## ordered DySe₀.₅S₀.₅(101̄4) surface (No. 166)
PET-MAD, on structures that it relaxed and DFT didn't results
remark: on (10−14), next to Dy and Se
dissociation barrier of adsorbed N₂ (MLIP, on MLIP-relaxed structures): 1.49 eV
co-adsorption energy of neighbouring N₂ fragments from a machine-learning interatomic potential at its own optimised geometries: -1.20 eV